First-principles data

According to LDA, BiSbTl₂ (P4̄m2) has a volume per atom of 37 Å3/atom.